Computed values

Formula; Symmetry; System; Theory; Remark; Highest optical phonon frequency at Γ [cm-1]
trigonal InGaN2; P3m1; +0.75% (0001) biaxial strain; r²SCAN; without LO-TO splitting; 654